DFT results

1. V2N (divanadium nitride) (No. 162), C at an interstitial site (C_i), another low-energy site, C takes the site of one N and kicks it out, C with 6 V neighbors and 0.01 Å from the nearest ideal N site, host N off-lattice: DFT (r2SCAN) shortest C-V interatomic distance 2.00 Å